First-principles data

Formula & Symmetry & System & Functional & Remark & Result & measured \\
\hline
Aurivillius-phase Bi2O9SrTa2 & No. 36 & Mg atom occupying a Bi lattice site & the study of a defect (r²SCAN, against HSE06's band edges) & - & defect formation energy at mid-gap under the most favorable growth conditions 1.36 eV & - \\
BBaF2GaO3 & No. 176 & Ni atom occupying a B lattice site & r²SCAN, against HSE06's band edges & - & defect donor level below the conduction band edge 5.32 eV; acceptor transition level relative to the valence band maximum 3.39 eV; distance of the deepest charge transition level from the closer band edge 3.39 eV; photon energy ħω_max at the maximum of the defect emission band 2.49 eV; defect capture barrier Eb (classical) 1.17 eV & - \\
(NH4)2Mg3(SO4)3(OH)2·2H2O & Cmc21 & - & HSE06 & - & computed Eg (direct) 7.23 eV & - \\
OZr3 & No. 155 & - & r²SCAN+rVV10 & - & E_form -1.55 eV per atom & - \\
cubic O3PbZr & No. 221 & - & HSE06 & - & computed Eg (direct) 3.48 eV & - \\
Al2CuZr & No. 123 & (111) surface & r2SCAN & - & work function 3.92 eV & - \\
FeRh2Cd & P4/mmm & - & r2SCAN & - & shear modulus 78 GPa; Young's modulus (Y) 205 GPa & - \\
LaNd2Co & Pnma & (011) surface & r2SCAN & - & surface energy 0.79 J/m2 & - \\
Ca2GaNi9 & No. 65 & - & r2SCAN & - & lowest antisite pair formation energy 0.07 eV & - \\
Li8Pb3 & No. 166 & (11-20) surface & r2SCAN & on (11−20), next to Li and Pb & H2 dissociation barrier starting from the gas-phase molecule at the r2SCAN level 0.57 eV; energy of the H2 dissociation transition state with the r2SCAN functional 0.57 eV; E_ads(dissociated H2, adjacent fragments, r2SCAN) -0.13 eV & - \\
Ni5B2 & C2/c & (111) surface, no spin & r2SCAN & - & work function 4.56 eV & - \\
In18Mo2NiO36 & No. 1 & - & r2SCAN & - & computed energy band gap 0.58 eV & - \\
AsCuPb & No. 129 & (001) surface, slab: large & RPBE & - & adsorption energy of atomic oxygen at the GGA-RPBE level 1.04 eV; adsorption energy of OOH calculated with the RPBE functional 3.41 eV; relative adsorption energy Ead(O) − Ead(OOH) at the RPBE level -2.37 eV & - \\
MgN2Ti & No. 194 & - & r2SCAN & - & magnetization M 0.00 Bohr magnetons per atom & - \\
CeRu4Sb12 & No. 204 & - & PBEsol & - & computed energy band gap 0.18 eV & optical gap 0.05 eV (filled skutterudite, optical) \\
AgIn3Sb2Te2 & No. 115 & - & the study of doping limits (r²SCAN, against HSE06's band edges) & - & n-type doping limit below the CBM -0.48 eV; p-type doping limit relative to the valence band maximum 0.20 eV; larger of the n-type and p-type doping limits 0.20 eV & - \\